DFT results

| formula | case | method | remark | transverse orbital magnetoresistance Δρ/ρ (averaged over three axes, with field times mean free path at 100 T nm) [%] | transverse orbital magnetoresistance Δρ/ρ (averaged over three axes, with field times mean free path at 1000 T nm) [%] | longitudinal orbital magnetoresistance Δρ/ρ (averaged over three axes, with field times mean free path at 100 T nm) [%] | longitudinal orbital magnetoresistance Δρ/ρ (averaged over three axes, with field times mean free path at 1000 T nm) [%] |
|---|---|---|---|---|---|---|---|
| carrollite (CuCo2S4) | DFT-r2SCAN optimised crystal structure | HSE06 + Boltzmann transport with a constant mean free path | not checked against measurements | 0.046 | 1.4 | 0.025 | 0.57 |